crystal	system	method	remark	soft-mode frequency along a [cm-1]	soft-mode frequency along b [cm-1]	soft-mode frequency along c [cm-1]	soft-mode share of the ionic permittivity along a	soft-mode share of the ionic permittivity along b	soft-mode share of the ionic permittivity along c
perovskite-type SrZrO3 in which zinc replaces 1 of the zirconium atoms and lanthanum replaces 2 of the strontium atoms in 8 formula units	lowest-energy config. found, stress = 0, SG P1, pseudocubic a ≤ b ≤ c	LDA	the same calculation in r2SCAN+rVV10 missed its lab check; the cell is polar, so this may be a frozen ferroelectric's response	230	232	209	0.11	0.07	0.09
perovskite-type BaTiO3 in which sodium replaces 4 of the barium atoms and niobium replaces 4 of the titanium atoms in 8 formula units	one SQS supercell, zero stress, Cc symmetry, apc ≤ bpc ≤ cpc	PBEsol	the same calculation in r2SCAN+rVV10 missed its lab check; the cell is polar, so this may be a frozen ferroelectric's response	82	85	85	0.30	0.16	0.16
rock-salt CaO with 4 Sr for Ca in 16 formula units	one quasi-random cell, stress-free, space group Fmm2, pseudocubic axes a ≤ b ≤ c	PBEsol	the same calculation in r2SCAN+rVV10 missed its lab check	213	213	213	0.25	0.25	0.63
anatase-phase TiO2 in which 2 Mg and 4 Sb replace Ti atoms in a cell of 12 formula units	lowest-energy arrangement identified, zero stress, space group P-1, ideal anatase cell setting with a ≤ b	PBEsol	the same calculation in r2SCAN+rVV10 missed its lab check	257	99	374	0.14	0.28	0.11
Ruddlesden-Popper Sr5Ti4O13 with 2 Sr replaced by K and 2 Ti replaced by Ta per 2 formula units	lowest-energy configuration found, zero stress, SG C2, ideal RP-cell axes a ≤ b	LDA	the same calculation in r2SCAN+rVV10 missed its lab check; the cell is polar, so this may be a frozen ferroelectric's response	94	94	113	0.11	0.16	0.13
anatase TiO2 co-doped with 1 Bi substituting for Ti and 1 interstitial H per 16 formula units	lowest-energy configuration found, zero stress, space group Pm, axes of the ideal anatase cell with a ≤ b	r2SCAN+rVV10	this method missed its lab check	252	242	309	0.13	0.26	0.10
perovskite-type CaTiO3/CaZrO3 superlattice with (111) interfaces	P21/c structure, 1/1 cation layers per period, no external stress, a ≤ b ≤ c in pseudocubic notation	LDA	the same calculation in r2SCAN+rVV10 missed its lab check	122	195	195	0.29	0.35	0.35
rock-salt MgO with 2 Hf for Mg and 2 Mg vacancies in 16 formula units	lowest arrangement found, stress-free, space group C2/m, pseudocubic axes a ≤ b ≤ c	LDA	the same calculation in r2SCAN+rVV10 missed its lab check	383	239	239	0.22	0.19	0.19